Au_Si in Nb3Si2 [P4/mbm] (site fraction 1/12) was studied in r²SCAN, where its substitution energy equals 1.24 eV.
Within HSE06, the Co3Fe5Pd2(101) surface [P4/mmm] (10.8 Å slab) (remark: doubtful: it includes the strain energy of another functional's geometry) is found to have a surface energy γ of 2.16 J/m².
Within r²SCAN, a neutral Nb-on-Ti antisite (site 1 of 3) in ZrTi3NbN5 [R3m] (40-atom cell) is found to have an average outward movement of the atoms coordinating the defect site of 0.042 Å.
Within PBEsol, Cu_Zn in O6Ra2TeZn [Fm-3m] (site fraction 1/4) is found to have a M_tot per cell of 0.999 μ_B and a highest spin moment of any atom of 0.550 μ_B.
As substituting for Si in LaAg2Si2 [I4/mmm] (1 in 10) was studied in rev-vdW-DF2, where its mean density of states in a window of roughly ±0.4 eV centred on E_F equals 0.247 states/eV per atom.
Within r2SCAN+SOC, Ru_Rh in RhTi2 [I4/mmm] (site fraction 1/9) is found to have a mean density of states in a window of roughly ±0.4 eV centred on E_F of 0.594 states/eV per atom.
Within r2SCAN+SOC, Ru_W× in ordered Ta1.5Nb0.5WRu [Pmm2] (supercell of 32 atoms) (remark: doubtful: the average over energy may be far from the value at the Fermi level itself, and can even change the other way) is found to have a mean density of states in a window of roughly ±0.4 eV centred on E_F of 0.516 states/eV per atom.
Within HSE06, V_Co× in Co2Ga2Sr [I4/mmm] (25-atom simulation cell, with respect to the elemental phases) (remark: doubtful: it includes the strain energy of another functional's geometry) is found to have a formation energy of -0.22 eV.